Computed values

LiPd2Cd (space group P4/mmm) by DFT-r2SCAN -> magnetic moment 0.0 μB/atom